{"formula": "Ni2HoGe2", "sg": "I4/mmm", "xc": "PBEsol", "remark": "not the ground state", "lattice parameter along the a axis [angstrom]": 3.990, "cell parameter along the c axis [angstrom]": 9.850, "crystal density [g cm⁻³]": 9.053, "average nearest-neighbor distance [angstrom]": 2.481, "shortest interatomic distance [angstrom]": 2.328, "lab value": "a = 4.021, c = 9.757 Å (CeAl2Ga2 type)"}